Computed values

Within r2SCAN with HSE06 band edges, Sn on In's site in orthorhombic LaInO3 in Pnma (remark: further charges may be stable) is found to have a number of unpaired electrons in the +1 charge state of 0.00 and a number of unpaired electrons in the 0 charge state of 1.

Within HSE06, a (11-20)-oriented surface of Pb2ZrTiO6 in R3m, no. 160 (outermost layer O, subsurface a half layer of O and Pb2ZrTiO2, from the bulk band edges) is found to have a CBM depth below vacuum of 1.50 eV.

Antisite Zn on the Si sublattice in Cu2ZnSiSe4 in Pmn21, no. 31 (at the allowed chemical potentials that minimize its formation energy) was studied in r2SCAN with HSE06 band edges (remark: further charges may be stable), where its defect formation energy with E_F halfway between the VBM and CBM equals 0.90 eV.

Within HSE06, a defect pair of a F dopant on an O site and the N vacancy in Si2N2O in Cmc21, no. 36 (remark: F_O–v_N(0) can rearrange into a lower defect; F_O–v_N can rearrange into a lower defect) is found to have a metastable trap level E_t − E_v (+1/0) of 2.13 eV and a metastable donor ionization energy (+1/0) of 4.47 eV.

Within HSE06, N on O's site next to Sr on La's site in rhombohedral LaAlO3 in R-3c is found to have a total magnetisation (charge state +3) of 1 Bohr magnetons, a total magnetisation (charge state +2) of 0 Bohr magnetons, a total magnetisation (charge state -1) of 1 Bohr magnetons and a total magnetisation (charge state -2) of 0 Bohr magnetons.

Within HSE06, Mg on Ga's site next to a vacancy of Ga in zinc-blende GaAs in F-43m (remark: Mg_Ga–v_Ga can rearrange into a lower defect) is found to have a metastable trap level E_t − E_v (-1/-2) of 0.44 eV and a metastable trap depth E_c − E_t (-1/-2) of 0.91 eV.

Within r2SCAN+U, a random alloy of Sr2Cr0.25Al0.75TaO6 in Fm-3m, no. 225 is found to have a mean atomic volume of 11.9 Å³/atom.

Within r²SCAN, a random alloy of Ba4NbTaO9 in P63/m, no. 176 is found to have an alloy mixing energy E_mix of -0.3 meV/atom, an enthalpic interaction parameter of -0.009 eV per shared site, a D_calc of 6.04 g/cm^3 and a deviation from Vegard's law, (V − V_Vegard)/V_Vegard of 0.0 %.